Au4Cd (No. 87) by DFT (r2SCAN) -> net magnetic moment 0.00 μB per atom
RbSrAs (No. 62) by r2SCAN+rVV10 -> net magnetic moment 0.00 μB per atom
La3Th (No. 139) by DFT (PBEsol) -> net magnetic moment 0.00 μB per atom
AcTaO4 (No. 88) by DFT (r2SCAN) -> net magnetic moment 0.00 μB per atom
Sr2N (No. 164) by DFT (PBEsol) -> net magnetic moment 0.00 μB per atom
RuPdAl2 (Fm-3m) by DFT (PBEsol) -> net magnetic moment 0.00 μB per atom
MgRhSb (No. 216) by DFT (r2SCAN) -> net magnetic moment 0.00 μB per atom
rock-salt LiCl (No. 225) by DFT (r2SCAN) -> net magnetic moment 0.00 μB per atom